DFT results

TaSrNO2 (Pmc21), (010) facet, 5.7 Å thick film / DFT-r2SCAN / ionization energy: 3.8 eV
Li2NaH3 (P-3m1), (10-10) facet, 5.3 Å thick film / HSE06@PBE / ionization energy: 5.4 eV
Sn2HfSSe5 (Cm), two-dimensional structure, thickness 1 layer / PBE+D3(BJ) / ionization energy: 5.8 eV
TiCrO4 (Pmn21), (100) surface, 4.4 Å film / DFT-r2SCAN / ionization energy: 5.4 eV
W3S5Se (Cm), sheet, 1 layer / DFT (LDA) (remark: doubtful) / ionization energy: 5.7 eV
ordered In0.5Ga0.5Sb (P3m1), (11-20) facet, 4.5 Å thick film / DFT-PBE / ionization energy: 4.9 eV
wurtzite InSb (P63mc), (10-10) surface, 11.8 Å film / DFT (LDA) / ionization energy: 4.7 eV; vs experiment: InSb (F-43m): ionisation energy 4.8 eV (photoemission threshold)
Al3N2As (Imm2), (100) surface, 8.2 Å film / r2SCAN+SOC / ionization energy: 5.4 eV
wurtzite AlSb (P63mc), (11-20) surface, 6.5 Å film / DFT-PBEsol / ionization energy: 5.1 eV; vs experiment: AlSb (phase not stated): ionisation energy 5.22 eV (photothreshold)
ordered PbS0.5Se0.5 (R-3m), (11-20) facet, 8.5 Å thick film / HSE06@PBE / ionization energy: 5.0 eV
Zn3Be3S4Se2 (Cm), (010) facet, 5.6 Å thick film / DFT-PBE / ionization energy: 6.2 eV
alpha-SnO (P4/nmm), sheet, 5 layers / PBE+D3(BJ) / ionization energy: 4.2 eV; vs experiment: SnO (P4/nmm): ionisation energy 4.65 eV (film, p-type, measured in air, photoelectron spectroscopy in air)
W2MoS6 (Cm), sheet, 2 layers / HSE06@PBE (remark: doubtful) / ionization energy: 5.5 eV
BiSbSeTe2 (R3m), sheet, 1 layer / HSEsol (remark: doubtful) / ionization energy: 6.1 eV
rock-salt PbTe, (001) facet, 6.4 Å thick film / WC (remark: doubtful: the k-points may have missed a band edge, or a crossing of bands) / ionization energy: 4.6 eV; vs experiment: PbTe (Fm-3m): ionisation energy 4.9 eV (photoemission threshold)
ordered W0.5Mo0.5S2, neutral W antisite on the Mo site (WMo) in a sheet, 36-atom host supercell / PBE0 / ionization energy: 6.6 eV
TiGeO4 (P-421m), (001) surface, 17.6 Å film / DFT-r2SCAN / ionization energy: 6.0 eV
Rb5H4Cl (I4/mmm), (001) facet, 9.3 Å thick film / PBE+D3(BJ) / ionization energy: 3.5 eV
NbLaO4 (I41/a), (001) facet, 5.7 Å thick film / DFT-PBEsol / ionization energy: 6.8 eV
ordered In0.5Al0.5Sb (P3m1), (11-20) facet, 11.2 Å thick film / RPBE / ionization energy: 4.7 eV
GaIn2As2Sb (Imm2), (100) facet, 6.5 Å thick film / DFT-PBEsol / ionization energy: 4.9 eV
C2Si (P3m1), (11-20) facet, 5.9 Å thick film / WC / ionization energy: 5.1 eV
HfSe2, two-dimensional structure, at an in-plane biaxial strain of -0.8% / r2SCAN+rVV10 / ionization energy: 5.7 eV
CdTiCl6, sheet / DFT-r2SCAN / ionization energy: 8.2 eV